| Formula | Space group | System | Method | Magnetization M [μ_B/atom] |
|---|---|---|---|---|
| Pb2FeNbO6 | No. 123 | under biaxial strain of +1% in the (100) plane | WC | 0.42 |
| BaCrSb2 | No. 139 | - | PBEsol | 0.00 |
| Cs5Ni2FeO6 | No. 122 | - | PBE+U | 0.07 |
| SiVN2F2 | No. 6 | - | HSE03 | 0.17 |